Computed values

Crystal	Symmetry	System	Functional	Remark	Result
C54 TiSi<sub>2</sub>	-	vacancy-mediated Zn diffusion on the Ti sublattice, path: the lowest for long-range travel along one line	DFT-r2SCAN	not checked against measurements	migration barrier E<sub>m</sub> 3.77 eV; migration volume (positive if pressure raises the barrier) 11.2 Å^3; rate of change of the diffusion barrier with equibiaxial tensile strain in the (001) plane -144 meV/%; strain sensitivity of the diffusion (migration) barrier, ∂E<sub>m</sub>/∂ε, uniaxial stress along [100], tension positive -22 meV/%
monoclinic HfO2	P21/c	V migration by the interstitial mechanism, path: the lowest for long-range travel along one line, charge +2	DFT-HSE06	not checked against measurements	migration barrier E<sub>m</sub> 2.59 eV
Ru adatom on the Al-terminated (100) surface of CsCl-type RuAl	-	unreconstructed surface, lowest-energy termination	DFT-PBEsol	the same calculation in r2SCAN missed its lab check on pure metals' adatoms; uses lower magnetic states in which it wasn't relaxed	diffusion barrier E<sub>m</sub> 1.52 eV; diffusion activation energy Q = E<sub>f</sub> + E<sub>m</sub>, stoichiometric crystal at 300 °C 3.36 eV
diffusion of the Co self-interstitial in bulk fluorite CoSi2	-	-	DFT-PBEsol	not checked against measurements	migration activation energy 2.58 eV
ScAl<sub>3</sub>	Pm-3m, #221	Fe diffusion via vacancies, substitutional on the Al site, paired with V_Al	DFT-r2SCAN	not checked against measurements; activation energies built on it missed their lab check	migration barrier in all three dimensions 1.44 eV; E<sub>saddle</sub>,max (solute hops) − E<sub>min</sub> (solute–vacancy pair) 1.44 eV
Zr	P6<sub>3</sub>/mmc, #194	diffusion of interstitial Ag	DFT-r2SCAN	not checked against measurements; activation energies built on it missed their lab check	E<sub>m</sub> along [001] 0.31 eV; migration barrier in all three dimensions 0.33 eV
the Ti vacancy on Si-terminated FeB-type TiSi(110)	-	top atoms shifted to the lowest form found in the cut's own cell	RPBE	the same calculation in r2SCAN missed its lab check on pure metals' adatoms; a lower path may exist; uses lower magnetic states in which it wasn't relaxed; this form of the face wouldn't be stable in equilibrium	migration barrier parallel to [001] 2.69 eV; activation energy for diffusion along [001] (formation + migration), stoichiometric crystal at 300 °C 3.40 eV; E<sub>m</sub> (⊥ [001]) 2.97 eV; diffusion activation energy Q = E<sub>f</sub> + E<sub>m</sub> across [001], stoichiometric crystal at 300 °C 3.68 eV
the Si vacancy on Si-terminated CsCl-type RuSi(111)	-	ideal cut, lowest-energy termination	DFT-r2SCAN	this method missed its lab check on pure metals' adatoms; this ideal face wouldn't be stable in equilibrium	diffusion barrier E<sub>m</sub> 0.53 eV; diffusion activation energy Q = E<sub>f</sub> + E<sub>m</sub>, stoichiometric crystal at 300 °C 2.27 eV
TiC	Fm-3m, #225	diffusion of interstitial Mn	PBEsol on r2SCAN geometries	not checked against measurements	migration barrier in all three dimensions 0.31 eV; E<sub>sol</sub> of Mn at the highest saddle point (μ_Mn = E<sub>bulk</sub>) 6.63 eV
zinc-blende InP	-	vacancy-mediated Ge diffusion on the In sublattice, path: the lowest for long-range travel, charge -2	DFT-r2SCAN	-	migration barrier E<sub>m</sub> 2.58 eV
V2AlC	P63/mmc	Al migration by the vacancy mechanism, self-diffusion	DFT-r2SCAN	not checked against measurements; activation energies built on it missed their lab check	in-plane migration barrier, (001) plane 0.82 eV
MnP-type NiSi	Pnma	Sn migration by the vacancy mechanism, path: the lowest for long-range travel along one line, on Ni's site, paired with a vacancy of Ni	DFT-r2SCAN	not checked against measurements	migration barrier E<sub>m</sub> 2.45 eV
AlCu	C2/m, #12	interstitial Cu, unit cell angle β = 125°	RPBE	the same calculation in r2SCAN missed its lab check on diffusion in compounds	migration barrier along b 1.13 eV; E<sub>f</sub> + E<sub>m</sub> for diffusion along [010], stoichiometric crystal at 300 °C 1.60 eV
hexagonal GaN	-	vacancy-mediated Si diffusion on the Ga sublattice, path: the lowest for long-range travel within one plane, charge -2	DFT-PBEsol	not checked against measurements	migration barrier E<sub>m</sub> 3.18 eV
the Rh adatom on Al/Rh-terminated CsCl-type RhAl(211)	-	ideal cut	RPBE	the same calculation in r2SCAN missed its lab check on pure metals' adatoms; this ideal face wouldn't be stable in equilibrium	migration barrier parallel to [01-1] 2.00 eV; activation energy for diffusion along [01-1] (formation + migration), stoichiometric crystal at 300 °C 2.97 eV
alpha-Al<sub>2</sub>O<sub>3</sub>	-	vacancy-mediated Zn diffusion on the Al sublattice, path: the lowest for long-range travel along one line, charge -4	DFT-r2SCAN	the pair may not be bound; not checked against measurements	migration barrier E<sub>m</sub> 2.36 eV
Hf	P6<sub>3</sub>/mmc, #194	diffusion of interstitial Ru	RPBE on r2SCAN geometries	not checked against measurements; a lower path may be missing; activation energies built on it missed their lab check	E<sub>m</sub> along [001] 0.32 eV; migration barrier in all three dimensions 0.37 eV
diffusion of the interstitial H along the (112)[1-10] symmetric tilt grain boundary in C11b WSi2	-	-	DFT-r2SCAN	not checked against measurements	E<sub>m</sub> along [1-10] 0.72 eV; E<sub>m</sub> along [11-1] 1.20 eV; lowest-direction migration energy relative to bulk 0.41 eV; migration barrier in the easiest direction minus the bulk's, plus the segregation energy -0.68 eV
Si vacancy on Ni/Si-terminated fluorite NiSi2(110)	-	ideal bulk-truncated surface	DFT-r2SCAN	this method missed its lab check on pure metals' adatoms; this ideal face wouldn't be stable in equilibrium	migration barrier parallel to [-110] 1.13 eV; E<sub>m</sub> (⊥ [-110]) 1.30 eV
diffusion of the interstitial C along the Σ3 (112)[1-10] symmetric tilt grain boundary in CsCl-type NiAl	-	-	RPBE	not checked against measurements	E<sub>m</sub> along [1-10] 1.08 eV; E<sub>m</sub> along [11-1] 1.26 eV; lowest-direction migration energy relative to bulk 0.68 eV; migration barrier in the easiest direction minus the bulk's, plus the segregation energy -0.30 eV
Ti<sub>3</sub>SiC<sub>2</sub>	P6<sub>3</sub>/mmc, #194	diffusion of interstitial Co	PBEsol on r2SCAN geometries	not checked against measurements	in-plane migration barrier, (001) plane 0.33 eV; upper bound on the 3D migration barrier 5.76 eV; E<sub>sol</sub> of Co at the highest saddle point (μ_Co = E<sub>bulk</sub>) 0.81 eV
Mo vacancy on Al/Mo-terminated A15 Mo3Al(100)	-	unreconstructed surface, lowest-energy termination	DFT-r2SCAN	this method missed its lab check on pure metals' adatoms; a lower path may exist; may include the magnetism of the slab's underside; uses lower magnetic states in which it wasn't relaxed; this ideal face wouldn't be stable in equilibrium	E<sub>m</sub> (faster of two perpendicular surface axes) 1.46 eV; activation energy of diffusion, formation plus migration (along the faster of two perpendicular surface axes, stoichiometric crystal at 300 °C) 2.50 eV; barrier height for defect migration along the slower of two perpendicular surface axes 2.90 eV; activation energy of diffusion, formation plus migration (along the slower of two perpendicular surface axes, stoichiometric crystal at 300 °C) 3.95 eV
zircon-type ZrSiO<sub>4</sub>	-	vacancy-mediated Cl diffusion on the O sublattice, path: the lowest for long-range travel, charge +3	DFT-HSE06	not checked against measurements	migration barrier E<sub>m</sub> 3.39 eV; migration volume (positive if pressure raises the barrier) 4.0 Å^3; rate of change of the diffusion barrier with equibiaxial tensile strain in the (001) plane -33 meV/%; minimum strain derivative of the migration barrier over orientations, uniaxial stress along [100] (tensile strain positive) -150 meV/%; maximum strain derivative of the migration barrier over orientations, uniaxial stress along [100] (tensile strain positive) 118 meV/%
Al2Ti	Cmmm	Al-Ti divacancy, with the a axis shorter than b	DFT-r2SCAN	this method missed its lab check on diffusion in compounds; a lower path may exist; uses lower magnetic states in which it wasn't relaxed	energy barrier for migration in the a direction, E<sub>m</sub> 1.54 eV; total activation enthalpy of diffusion along [100], ΔH<sub>f</sub> + ΔH<sub>m</sub>, at stoichiometry and 300 °C 4.62 eV; migration energy along a, referenced to the lowest-energy metastable state on the migration path 1.09 eV; migration barrier along b 1.56 eV; E<sub>f</sub> + E<sub>m</sub> for diffusion along [010], stoichiometric crystal at 300 °C 4.63 eV; c-axis migration barrier 1.78 eV
β-Si<sub>3</sub>N<sub>4</sub>	-	diffusion of interstitial H, path: the lowest for long-range travel along one line, charge -1	DFT-r2SCAN	not checked against measurements	migration barrier E<sub>m</sub> 0.74 eV; migration volume (positive if pressure raises the barrier) -4.5 Å^3; rate of change of the diffusion barrier with equibiaxial tensile strain in the (001) plane 202 meV/%; minimum strain derivative of the migration barrier over orientations, uniaxial stress along [100] (tensile strain positive) 15 meV/%; maximum strain derivative of the migration barrier over orientations, uniaxial stress along [100] (tensile strain positive) 103 meV/%
3C-SiC	F-43m, #216	diffusion of interstitial W, path: the lowest for long-range travel, charge +1	DFT-r2SCAN	not checked against measurements	migration barrier E<sub>m</sub> 1.39 eV; migration volume (positive if pressure raises the barrier) -2.6 Å^3; dE_m/dε for in-plane biaxial strain, (001) plane (ε > 0 in tension, min. over orientations) 22 meV/%; biaxial strain sensitivity of the activation energy for migration, (001) plane, tension positive, signed maximum over orientations 103 meV/%; minimum strain derivative of the migration barrier over orientations, uniaxial stress along [110] (tensile strain positive) -9 meV/%; maximum strain derivative of the migration barrier over orientations, uniaxial stress along [110] (tensile strain positive) 65 meV/%
YAl<sub>2</sub>	Fd-3m, #227	interstitial Y	RPBE	the same calculation in r2SCAN missed its lab check on diffusion in compounds; its lowest form is Y on Al's site plus Al interstitial; a lower path may exist	migration barrier E<sub>m</sub> 1.59 eV; activation energy for diffusion (formation + migration), stoichiometric crystal at 300 °C 6.12 eV; migration barrier E<sub>m</sub> (reference: lowest metastable intermediate on the minimum-energy path) 0.11 eV
diffusion of the Ir vacancy along the Σ5 (310)[001] symmetric tilt grain boundary in CsCl-type IrAl	-	-	RPBE	not checked against measurements	E<sub>m</sub> along [001] 2.47 eV; E<sub>m</sub> along [1-30] 3.23 eV; lowest-direction migration energy relative to bulk -1.77 eV; migration barrier in the easiest direction minus the bulk's, plus the segregation energy -1.25 eV
Zr vacancy on Al-terminated L12 Al3Zr(110)	-	unreconstructed surface, lowest-energy termination	DFT-r2SCAN	this method missed its lab check on pure metals' adatoms; a lower path may exist	migration barrier parallel to [001] 2.93 eV; activation energy for diffusion along [001] (formation + migration), stoichiometric crystal at 300 °C 4.32 eV
anatase TiO<sub>2</sub>	I4<sub>1</sub>/amd, #141	diffusion of interstitial Cl, path: the lowest for long-range travel within one plane, charge -1	DFT-PBEsol	not checked against measurements	migration barrier E<sub>m</sub> 0.54 eV
cubic diamond (C)	-	diffusion of interstitial Co, path: the lowest for long-range travel, charge 0	DFT-PBEsol	-	migration barrier E<sub>m</sub> 0.23 eV
YSi	Cmcm, #63	Si_Y-V_Y pair	DFT-r2SCAN	this method missed its lab check on diffusion in compounds; a lower path may exist	energy barrier for migration in the a direction, E<sub>m</sub> 1.57 eV; total activation enthalpy of diffusion along [100], ΔH<sub>f</sub> + ΔH<sub>m</sub>, at stoichiometry and 300 °C 6.11 eV; migration energy along a, referenced to the lowest-energy metastable state on the migration path 1.45 eV; migration barrier along b 1.65 eV; E<sub>f</sub> + E<sub>m</sub> for diffusion along [010], stoichiometric crystal at 300 °C 6.20 eV; activation energy for b-axis migration, measured from the lowest-lying metastable configuration on the path 1.54 eV